formula, case, functional, remark, result
Mg on Ga's site with added H near the interface of amorphous Al2O3 on β-Ga2O3(-201), 2.2 Å into the β-Ga2O3 from interface 1, HSE06, one site in one model; its depth differs with its charge; not checked against measurements, energy gain on capture of a free H atom (positive if bound) without change of the charge state 0 5.08 eV; binding energy (positive if bound) relative to a free H atom (Fermi level at the VBM of β-Ga2O3) 5.08 eV; binding energy (positive if bound) relative to a free H atom (Fermi level at mid-gap of β-Ga2O3) 3.86 eV; binding energy (positive if bound) relative to a free H atom (Fermi level at the CBM of β-Ga2O3) 1.76 eV
O vacancy with added H near the amorphous SiO2/amorphous InGaZnO4 interface (model 2), 6.6 Å from interface 1 on the amorphous InGaZnO4 side, r2SCAN, one site in one model; the defect moves or rebonds away from this site; a lower structure may be missing; the passivant doesn't stay bonded at the defect; its depth differs with its charge; not checked against measurements, energy gain on capture of a free H atom (positive if bound) without change of the charge state +2 0.22 eV
O on C's site with added H near the interface of nitrided SiO2 on the polar faces of 4H-SiC, "6.8 Å into the 4H-SiC from interface 1, the Si face, (0001), of 4H-SiC against nitrided SiO2", HSE06, one site in one model; the passivant doesn't stay bonded at the defect; not checked against measurements, "energy gain on capture of a free H atom (positive if bound) without change of the charge state +1 2.19 eV; energy gain on capture of a free H atom (positive if bound) without change of the charge state 0 1.57 eV; energy gained on binding a free H atom with the Fermi level at the top of the 4H-SiC valence band 0.91 eV; BE w.r.t. free H atom (positive = bound, midgap EF in 4H-SiC) 1.79 eV; H binding energy Eb (free-atom reference, positive if bound, EF at the 4H-SiC CBM) 1.68 eV"
V_O–H complex near the a-HfO2/a-Al2O3 interface, 5.5 Å from interface 1 on the amorphous HfO2 side, HSE06, one site in one model; a lower structure may be missing; the passivant doesn't stay bonded at the defect; its depth differs with its charge; not checked against measurements, energy gain on capture of a free H atom (positive if bound) without change of the charge state +2 1.13 eV
V_O–H complex near the a-ZrO2/a-Al2O3 interface, 0.1 Å from interface 1 on the amorphous Al2O3 side, r2SCAN, one site in one model; includes a wider rearrangement of the stack; not checked against measurements, "energy gain on capture of a free H atom (positive if bound) without change of the charge state -1 2.72 eV; energy gain on capture of a free H atom (positive if bound), Fermi level at the a-ZrO2 conduction band minimum 2.71 eV"
V_In–H complex near the a-HfO2/a-In2O3 interface, 0.8 Å from interface 1 on the amorphous In2O3 side, HSE06, one site in one model; includes a wider rearrangement of the stack; not checked against measurements, "energy gain on capture of a free H atom (positive if bound) without change of the charge state +2 4.66 eV; energy released on binding a free H atom, with the Fermi level at the valence-band maximum of amorphous In2O3 5.49 eV; E_bind of H (isolated-atom reference, positive = stable against loss of the atom), EF at mid-gap of amorphous In2O3 4.66 eV"
near-interface Si vacancy with added H at Si3N4 on Si(001), "Si side of interface 1, d = 3.8 Å", HISS, one site in one model; the defect moves or rebonds away from this site; includes a wider rearrangement of the stack; the carrier is trapped on other atoms nearby; the passivant doesn't stay bonded at the defect; not checked against measurements, dissociation energy to release a free H atom with the Fermi level at midgap of Si (positive if bound) 2.51 eV
Si on Ga's site with added H near the interface of pseudomorphic Al0.25Ga0.75N on GaN(0001), "3.6 Å deep in GaN, interface 1, Ga-face (0001) GaN/Al0.25Ga0.75N", HISS, one site in one model; not checked against measurements, "H binding energy relative to the gas-phase atom (positive when bound, electron chemical potential at the GaN CBM) 1.47 eV"
"interfacial N dangling bond backed by two Si and one Ga, with H added, in Si3N4 on the polar faces of Al0.25Ga0.75N", "a-Si3N4, 1.4 Å from interface 1 on metal-polar Al0.25Ga0.75N(0001)", r2SCAN, one site in one model; the carrier is trapped on other atoms nearby; a lower structure may be missing; not checked against measurements, energy gain on capture of a free H atom (positive if bound) without change of the charge state 0 4.00 eV
N_O with added H near the a-Al2O3/a-InGaZnO4 interface, 6.6 Å from interface 2 on the amorphous InGaZnO4 side, HSE06, one site in one model; includes a wider rearrangement of the stack; an unsure charge correction; its depth differs with its charge; not checked against measurements, energy gain on capture of a free H atom (positive if bound) without change of the charge state +2 4.72 eV
C_O with added H near the a-HfO2/a-InGaZnO4 interface, 3.1 Å from interface 1 on the amorphous InGaZnO4 side, HSE06, one site in one model; includes a wider rearrangement of the stack; its depth differs with its charge; the passivant doesn't stay bonded at the defect; not checked against measurements, energy gain on capture of a free H atom (positive if bound) without change of the charge state +4 2.31 eV; energy gain on capture of a free H atom (positive if bound) without change of the charge state +3 2.96 eV
C on O's site with added H near the interface of amorphous SiO2 on β-Ga2O3(-201), 3.2 Å into the β-Ga2O3 from interface 1, HSE06, one site in one model; includes a wider rearrangement of the stack; not checked against measurements, energy gain on capture of a free H atom (positive if bound) without change of the charge state +3 4.00 eV; energy gain on capture of a free H atom (positive if bound) without change of the charge state +2 2.21 eV
an O vacancy with added H near the interface of amorphous Hf0.5Zr0.5O2 on amorphous SiO2, 1.2 Å into the amorphous Hf0.5Zr0.5O2 from interface 1, HISS, one site in one model; not checked against measurements, "energy gain on capture of a free H atom (positive if bound) without change of the charge state +1 3.71 eV; energy gain on capture of a free H atom (positive if bound), Fermi level at the a-Hf0.5Zr0.5O2 conduction band minimum 1.97 eV"
a Ga dangling bond (backed by three N) with added H near the interface of Si3N4 on the polar faces of GaN, "0.6 Å into the GaN from interface 1, the Ga face, (0001), of GaN against Si3N4", HISS, one site in one model; a lower structure may be missing; the passivant doesn't stay bonded at the defect; the defect moves or rebonds away from this site; not checked against measurements, "H binding energy relative to the gas-phase atom (positive when bound, electron chemical potential at the GaN CBM) 3.72 eV"
dangling bond on twofold Al-coordinated O with H added near the interface between amorphous Al2O3 and a WSe2 monolayer, 1.5 Å from interface 1 on the amorphous Al2O3 side, r2SCAN+rVV10, one site in one model; a lower structure may be missing; not checked against measurements, "H binding energy vs. the free atom, positive when bound, EF at the 1L-WSe2 VBM 4.71 eV; passivation energy relative to a free H atom (positive for binding), mid-gap Fermi level of monolayer WSe2 4.00 eV; binding energy (positive if bound) relative to a free H atom, Fermi level at the CBM of monolayer WSe2 3.30 eV"
a Ge dangling bond (backed by two Ge and one O) with added H near the interface of GeO2 on Ge(001), 0.8 Å into the Ge from interface 1, HSE06, one site in one model; a lower structure may be missing; not checked against measurements, "energy gain on capture of a free H atom (positive if bound) without change of the charge state 0 2.95 eV; binding energy relative to an isolated H atom with the Fermi level at the Ge valence band maximum (positive = bound) 2.95 eV; dissociation energy to release a free H atom with the Fermi level at midgap of Ge (positive if bound) 2.87 eV; H binding energy with respect to the isolated atom, Fermi energy at the conduction-band edge of Ge (positive if binding is favourable) 2.53 eV"
V_O–H complex near the a-HfO2/a-SiO2 interface, 0.8 Å from interface 1 on the amorphous SiO2 side, r2SCAN, one site in one model; not checked against measurements, "energy gain on capture of a free H atom (positive if bound) without change of the charge state +1 3.56 eV; energy gain on capture of a free H atom (positive if bound) without change of the charge state 0 0.59 eV; E_bind of H (isolated-atom reference, positive = stable against loss of the atom), EF at mid-gap of amorphous HfO2 2.09 eV"
an O vacancy with added H near the interface of amorphous Al2O3 on amorphous SiO2, 2.1 Å into the amorphous Al2O3 from interface 1, HISS, one site in one model; the defect moves or rebonds away from this site; includes a wider rearrangement of the stack; not checked against measurements, "energy gain on capture of a free H atom (positive if bound), Fermi level at the a-Al2O3 conduction band minimum 4.50 eV"
Si on As's site with added H near the interface of Al2O3 on As-terminated In0.5Ga0.5As(001), "3.8 Å deep in In0.5Ga0.5As, interface 1, top As-terminated In0.5Ga0.5As(001)/Al2O3 interface", r2SCAN, one site in one model; not checked against measurements, "energy cost of removing the bound H as a free atom with the Fermi energy at the valence band edge Ev of In0.5Ga0.5As 2.48 eV; H binding energy Eb (free-atom reference, positive if bound, EF at In0.5Ga0.5As midgap) 2.38 eV; H binding energy relative to the gas-phase atom (positive when bound, electron chemical potential at the In0.5Ga0.5As CBM) 2.29 eV"
C_O with added H near the a-HfO2/a-In3GaZn2O8 interface, 0.5 Å from interface 1 on the amorphous In3GaZn2O8 side, HISS, one site in one model; includes a wider rearrangement of the stack; the passivant doesn't stay bonded at the defect; not checked against measurements, energy gain on capture of a free H atom (positive if bound) without change of the charge state +4 2.22 eV; energy gain on capture of a free H atom (positive if bound) without change of the charge state +3 3.42 eV
a Si vacancy with added H near the interface of Si2N2O on Si(001), 3.5 Å into the Si from interface 1, HSE06, one site in one model; a nearby site is lower; a lower state of another sort isn't counted; a broken-symmetry spin state; not checked against measurements, energy gain on capture of a free H atom (positive if bound) without change of the charge state -1 3.27 eV
O-site C complexed with added H near the boundary between amorphous Al2O3 and the (001) face of bixbyite In2O3, "6.2 Å inside the bixbyite In2O3 layer, measured from interface 1", HSE06, one site in one model; includes a wider rearrangement of the stack; not checked against measurements, "energy gain on capture of a free H atom (positive if bound) without change of the charge state +3 3.13 eV; energy gain on capture of a free H atom (positive if bound) without change of the charge state +2 2.50 eV; energy gain on capture of a neutral H atom from vacuum (Fermi level at the CBM of In2O3 in the bixbyite structure, positive if exothermic) 3.19 eV"
N_O with added H near the a-Al2O3/a-In3GaZn2O8 interface, 0.1 Å from interface 1 on the amorphous In3GaZn2O8 side, HISS, one site in one model; includes a wider rearrangement of the stack; an unsure charge correction; its depth differs with its charge; the passivant doesn't stay bonded at the defect; not checked against measurements, "energy gain on capture of a free H atom (positive if bound) without change of the charge state +4 2.95 eV; energy gain on capture of a free H atom (positive if bound) without change of the charge state +3 1.79 eV; E_bind of H (isolated-atom reference, positive = stable against loss of the atom), EF at mid-gap of amorphous In3GaZn2O8 3.72 eV"
Si dangling bond (backed by three Si) with added H near the interface of SiO2 on Si0.75Ge0.25(001) strained to Si, "z = 0.8 Å into Si0.75Ge0.25, with z = 0 at interface 2", HISS, one site in one model; a lower structure may be missing; the same calculation in HSE06 missed its lab check, "energy gain on capture of a free H atom (positive if bound) without change of the charge state 0 3.43 eV; energy cost of removing the bound H as a free atom with the Fermi energy at the valence band edge Ev of Si0.75Ge0.25 3.43 eV; H binding energy Eb (free-atom reference, positive if bound, EF at Si0.75Ge0.25 midgap) 3.43 eV; H binding energy relative to the gas-phase atom (positive when bound, electron chemical potential at the Si0.75Ge0.25 CBM) 3.25 eV"
"interfacial In dangling bond backed by two P and one O, with H added, in HfO2 on In-terminated InP(001)", "within InP at 1.0 Å from interface 2, formed by HfO2 and the lower InP(001) surface ending in a cation plane", r2SCAN, one site in one model; a lower structure may be missing; a form with H as a separate proton is probably lower; not checked against measurements, energy cost of removing the bound H as a free atom with the Fermi energy at the valence band edge Ev of InP 0.92 eV
O dangling bond (backed by one Si) with added H near the interface of amorphous SiO2 on monolayer MoS2, 3.4 Å from interface 2 on the amorphous SiO2 side, HSE06+D3(BJ), one site in one model; a lower structure may be missing; this method missed its lab check, "energy gain on capture of a free H atom (positive if bound) without change of the charge state 0 5.52 eV; H binding energy vs. the free atom, positive when bound, EF at the 1L-MoS2 VBM 5.52 eV; passivation energy relative to a free H atom (positive for binding), mid-gap Fermi level of monolayer MoS2 5.32 eV; binding energy (positive if bound) relative to a free H atom, Fermi level at the CBM of monolayer MoS2 4.26 eV"
H-decorated B_Si near the interface of a HfO2/SiO2 stack on Si0.75Ge0.25(001) strained to the Si lattice, "Si0.75Ge0.25 side, 0.0 Å from interface 1, i.e. the upper (001) face of Si0.75Ge0.25 meeting SiO2", HSE06, one site in one model; not checked against measurements, "energy gain on capture of a free H atom (positive if bound) without change of the charge state 0 3.16 eV; energy cost of removing the bound H as a free atom with the Fermi energy at the valence band edge Ev of Si0.75Ge0.25 3.16 eV; H binding energy Eb (free-atom reference, positive if bound, EF at Si0.75Ge0.25 midgap) 3.04 eV; H binding energy relative to the gas-phase atom (positive when bound, electron chemical potential at the Si0.75Ge0.25 CBM) 2.58 eV"
H-decorated V_N near the interface between HfO2 and GaN(0001), "1.5 Å deep in GaN, interface 1, Ga-face (0001) GaN/HfO2", HISS, one site in one model; the defect moves or rebonds away from this site; includes a wider rearrangement of the stack; the passivant doesn't stay bonded at the defect; its depth differs with its charge; not checked against measurements, "energy gain on capture of a free H atom (positive if bound) without change of the charge state +3 1.99 eV; energy gain on capture of a free H atom (positive if bound) without change of the charge state +2 2.54 eV; energy cost of removing the bound H as a free atom with the Fermi energy at the valence band edge Ev of GaN 5.53 eV; H binding energy Eb (free-atom reference, positive if bound, EF at GaN midgap) 3.39 eV"